First-principles data

Task: estimate the RPBE result for Ni lattice diffusion in face-centred cubic Cu (remark: the same calculation in r2SCAN missed its lab check).
Answer: energy of Ni in the substitutional position above its ground-state configuration there 0.00 eV and E(Ni_Cu + V_Cu pair) − E(most stable Ni state there) 0.99 eV

Task: estimate the r2SCAN result for Ni lattice diffusion in face-centred cubic Ag (remark: this method missed its lab check).
Answer: energy of Ni in the substitutional position above its ground-state configuration there 0.00 eV, E(Ni_Ag + V_Ag pair) − E(most stable Ni state there) 0.82 eV and Ni interstitial(cy) energy relative to the Ni ground-state configuration there 2.02 eV